Computed values

formula & symmetry & theory & remark & heat of formation [eV per atom] \\
\hline
PbSn₂HgS₄ & No. 10 & SCAN+rVV10 & doubtful: it includes the strain energy of another functional's geometry & -0.37 \\